Calculations on Ca3Cu7Al2 (space group C2/m) (spin polarisation off) with DFT-r2SCAN yield a formation energy of -0.2 eV/atom.
Calculations on the (100) surface of Y2MgGa2 (space group P4/mbm) with DFT-r2SCAN yield a surface formation energy of 1.3 J/m2.
Calculations on ThRu2SiC (space group Cmcm) with DFT-r2SCAN yield a V/N of 16 Å3/atom.
Calculations on BiSiI (space group P3m1) with r2SCAN+rVV10 yield a net magnetization of 0.0 μB/atom.